The Ti-N pair (Ti on Al's site and interstitial N) in RuAl (space group Pm-3m) (CsCl type structure, 108-site supercell, 1.88 Å apart, sharing 4 host neighbours, N beside 1 Al and 4 Ru) was studied in r2SCAN meta-GGA, where its shortest N-Al interatomic distance equals 1.81 Å.